Calculated properties

[DFT (r2SCAN)] Hf3C2N (C2/m, #12), +2.25% biaxial strain in the (010) plane, other dimensions held: average nearest-neighbour interatomic distance = 2.313 angstrom, smallest first-neighbour distance of hafnium = 2.295 angstrom, maximum first-shell bond length around hafnium = 2.363 angstrom
[PBE+D3(BJ)] WPBr (P-6m2, #187), on the lattice of WPCl: average nearest-neighbour interatomic distance = 2.550 angstrom, mean bond length between the Br site and its 3 nearest neighbours = 2.634 angstrom
[DFT-PBEsol] Sn3Ge5S4Se4, 2D form, +2% biaxial strain in its plane: average nearest-neighbour interatomic distance = 2.513 angstrom, thickness t measured between outermost atomic centres = 8.098 angstrom, smallest first-neighbour distance of sulfur = 2.384 angstrom, maximum first-shell bond length around sulfur = 2.706 angstrom
[DFT-PBEsol] zinc metasilicate (Imm2, #44), +2.4% uniaxial strain along [100], other dimensions held: average nearest-neighbour interatomic distance = 1.842 angstrom, smallest first-neighbour distance of zinc = 2.002 angstrom, maximum first-shell bond length around zinc = 2.025 angstrom
[DFT-PBEsol] BeSe (F-43m), on the lattice of BeS: average nearest-neighbour interatomic distance = 2.096 angstrom, mean bond length between the Se site and its 4 nearest neighbours = 2.096 angstrom
[DFT-PBEsol] bismuth arsenide (R3m, #160), on the lattice of BiSb: average nearest-neighbour interatomic distance = 2.902 angstrom, mean bond length between the As site and its 6 nearest neighbours = 3.209 angstrom
[DFT-PBEsol] Sn3Hf3P5N3 (P-6, #174), on the lattice of Sn3Ge3P5N3: average nearest-neighbour interatomic distance = 2.202 angstrom, mean bond length between the Hf site and its 2 nearest neighbours = 1.988 angstrom
[DFT-PBE] Hf2Zr3S10, sheet, -2.4% biaxial strain in its plane: average nearest-neighbour interatomic distance = 2.544 angstrom, thickness t measured between outermost atomic centres = 3.000 angstrom, smallest first-neighbour distance of zirconium = 2.553 angstrom, maximum first-shell bond length around zirconium = 2.557 angstrom
[DFT-PBEsol] Sr2HfTiO6 (Amm2, #38), +2% biaxial strain in the (001) plane, other dimensions held: average nearest-neighbour interatomic distance = 2.083 angstrom, smallest first-neighbour distance of titanium = 1.859 angstrom, maximum first-shell bond length around titanium = 1.957 angstrom
[DFT (LDA)] HfZr6CN6 (Cm, #8), +1.5% biaxial strain in the (100) plane, other dimensions held: average nearest-neighbour interatomic distance = 2.262 angstrom, smallest first-neighbour distance of hafnium = 2.231 angstrom, maximum first-shell bond length around hafnium = 2.301 angstrom
[DFT (r2SCAN)] ScAl3O6 (Cm, #8), on the lattice of ScGa3O6: average nearest-neighbour interatomic distance = 1.815 angstrom, average distance from the Al site to its first coordination shell = 1.866 angstrom
[DFT-PBE] Ga4SeS5, sheet, on the lattice of Sc4SeS5 (remark: doubtful): average nearest-neighbour interatomic distance = 2.274 angstrom